{"compound": "Y5ScAu6", "space_group": "Immm", "method": "r2SCAN meta-GGA", "plasma frequency [eV]": 4.54, "rms Fermi velocity [×10⁵ m/s]": 5.69, "resistivity times mean free path [×10⁻¹⁶ Ω m²]": 14.3, "lowest plasma frequency [eV]": 4.49, "highest plasma frequency [eV]": 4.60, "resistivity times mean free path along best axis [×10⁻¹⁶ Ω m²]": 13.7}